{"formula": "Ag2HfWO6", "sg": "Fm-3m", "xc": "HSE", "computed band gap [eV]": 3.09}
{"formula": "rhombohedral Mg₂Zn₃SSe₄", "sg": "R3m", "case": "(10-10) biaxial strain, ε = -3%", "xc": "HSE", "computed band gap [eV]": 2.69}
{"formula": "W2Mo2P5As3", "sg": "Cm", "xc": "MS1", "computed band gap [eV]": 0.00}
{"formula": "tetragonal Ru₂CuNiAl₄", "sg": "P4mm", "xc": "mBEEF", "computed band gap [eV]": 0.00}